Ni2Al3 (P-3m1), Ag migration by the vacancy mechanism, on Ni's site, paired with a vacancy of Ni, rich limits set by the pure elements or spontaneous vacancies, ignoring other compounds; DFT (r2SCAN) (remark: this method missed its lab check; the whole cell distorts, so it may depend on the cell's size; an upper bound; diffusion in real samples may be far faster); activation energy of diffusion with equilibrium vacancies, Ni-rich 4.85 eV; activation energy of diffusion with equilibrium vacancies, Al-rich 3.25 eV
Ta2AlC (P6_3/mmc), Re diffusion via vacancies, on the Al sublattice, in a pair with one Al vacancy; DFT (r2SCAN) (remark: this method missed its lab check; diffusion in real samples may be far faster); diffusion activation energy at the equilibrium vacancy concentration, bulk Al reference 4.33 eV
NbAl3 (I4/mmm), Pt diffusion via vacancies, Al sublattice, paired with V_Al, rich limits at the elemental references or the onset of spontaneous vacancy formation, other compounds not considered; DFT (r2SCAN) (remark: this method missed its lab check; diffusion in real samples may be far faster); activation energy of diffusion with equilibrium vacancies, Nb-rich 4.15 eV; activation energy of diffusion with equilibrium vacancies, Al-rich 4.79 eV
IrSi (Pnma), Pt migration by the vacancy mechanism, on Si's site, paired with a vacancy of Si, axes b < a < c, rich limits set by the pure elements or spontaneous vacancies, ignoring other compounds; DFT (r2SCAN) (remark: this method missed its lab check; an upper bound; diffusion in real samples may be far faster); activation energy of diffusion with equilibrium vacancies, Ir-rich 2.32 eV; activation energy of diffusion with equilibrium vacancies, Si-rich 3.78 eV